| compound | symmetry | method | result |
|---|---|---|---|
| monoclinic C5H11CoNO7S | P2_1, No. 4 | r2SCAN+rVV10 and HSE06 | stiffness coefficient c$_{11}$ 46.0 GPa; stiffness coefficient c$_{12}$ 19.1 GPa; stiffness coefficient c$_{13}$ 22.5 GPa; stiffness coefficient c$_{22}$ 37.7 GPa; stiffness coefficient c$_{23}$ 17.0 GPa; stiffness coefficient c$_{33}$ 49.9 GPa |
| Zn$_3$MgO$_4$ | Cm, No. 8 | r2SCAN | stiffness coefficient c$_{46}$ 0.0 GPa |
| ScAgSe$_2$ | P2$_1$2$_1$2$_1$, No. 19 | r2SCAN | stiffness coefficient c$_{44}$ 26.3 GPa; stiffness coefficient c$_{55}$ 30.6 GPa; stiffness coefficient c$_{66}$ 23.8 GPa |
| silver metaborate | Cc, No. 9 | r2SCAN | stiffness coefficient c$_{46}$ -6.6 GPa |
| CrMnLaCaO$_6$ | Pc, No. 7 | r2SCAN+U and HSE06 | stiffness coefficient c$_{44}$ 108 GPa; stiffness coefficient c$_{55}$ 106 GPa; stiffness coefficient c$_{66}$ 108 GPa; stiffness coefficient c$_{15}$ -0.9 GPa; stiffness coefficient c$_{25}$ 1.6 GPa; stiffness coefficient c$_{35}$ -2.5 GPa |
| Zn$_2$TeSe | I$\bar{4}$2d, No. 122 | r2SCAN+rVV10 and r2SCAN | stiffness coefficient c$_{11}$ 82.3 GPa; stiffness coefficient c$_{12}$ 48.0 GPa; stiffness coefficient c$_{13}$ 48.4 GPa; stiffness coefficient c$_{33}$ 82.4 GPa; stiffness coefficient c$_{44}$ 37.8 GPa; stiffness coefficient c$_{66}$ 37.1 GPa |
| Ga4SnO7 | Pmn21 | r2SCAN | stiffness coefficient c$_{11}$ 98.1 GPa; stiffness coefficient c$_{12}$ 31.0 GPa; stiffness coefficient c$_{13}$ 17.0 GPa; stiffness coefficient c$_{22}$ 103 GPa; stiffness coefficient c$_{23}$ 15.9 GPa; stiffness coefficient c$_{33}$ 67.3 GPa |
| SnAl$_2$Te | I$\bar{4}$2d, No. 122 | r2SCAN+rVV10 and r2SCAN | stiffness coefficient c$_{11}$ 71.6 GPa; stiffness coefficient c$_{12}$ 37.8 GPa; stiffness coefficient c$_{13}$ 35.9 GPa; stiffness coefficient c$_{33}$ 73.2 GPa; stiffness coefficient c$_{44}$ 33.1 GPa; stiffness coefficient c$_{66}$ 35.1 GPa |
| TiO(IO3)2 | Cmc21 | r2SCAN+rVV10 and r2SCAN | stiffness coefficient c$_{11}$ 94.0 GPa; stiffness coefficient c$_{12}$ 16.6 GPa; stiffness coefficient c$_{13}$ 14.9 GPa; stiffness coefficient c$_{22}$ 66.1 GPa; stiffness coefficient c$_{23}$ 3.6 GPa; stiffness coefficient c$_{33}$ 155 GPa |
| CrMn$_3$MgO$_8$ | Cm, No. 8 | r2SCAN+U and HSE06 | stiffness coefficient c$_{46}$ 15.9 GPa |
| Ca$_3$SrGe$_2$ | Pmc2$_1$, No. 26 | r2SCAN | stiffness coefficient c$_{44}$ 21.9 GPa; stiffness coefficient c$_{55}$ 31.6 GPa; stiffness coefficient c$_{66}$ 22.8 GPa |
| SrCaZnSb2 | Cmc21 | r2SCAN+rVV10 and r2SCAN | stiffness coefficient c$_{44}$ 18.5 GPa; stiffness coefficient c$_{55}$ 32.9 GPa; stiffness coefficient c$_{66}$ 42.8 GPa |
| La$_2$O$_4$ | Amm2, No. 38 | r2SCAN | stiffness coefficient c$_{44}$ 35.5 GPa; stiffness coefficient c$_{55}$ 49.7 GPa; stiffness coefficient c$_{66}$ 52.4 GPa |
| CuGa2AsSe2 | Cmc21 | r2SCAN | stiffness coefficient c$_{44}$ 24.6 GPa; stiffness coefficient c$_{55}$ 26.1 GPa; stiffness coefficient c$_{66}$ 32.9 GPa |
| TeOF$_2$ | P2$_1$, No. 4 | r2SCAN+rVV10 and r2SCAN | stiffness coefficient c$_{11}$ 47.0 GPa; stiffness coefficient c$_{12}$ 22.3 GPa; stiffness coefficient c$_{13}$ 19.9 GPa; stiffness coefficient c$_{22}$ 37.7 GPa; stiffness coefficient c$_{23}$ 21.6 GPa; stiffness coefficient c$_{33}$ 54.9 GPa |
| CH$_3$NH$_3$AsO$_2$·H$_2$O | P2$_1$, No. 4 | r2SCAN+rVV10 and r2SCAN | stiffness coefficient c$_{44}$ 8.2 GPa; stiffness coefficient c$_{55}$ 8.1 GPa; stiffness coefficient c$_{66}$ 17.6 GPa; stiffness coefficient c$_{15}$ 1.7 GPa; stiffness coefficient c$_{25}$ 0.6 GPa; stiffness coefficient c$_{35}$ -1.0 GPa |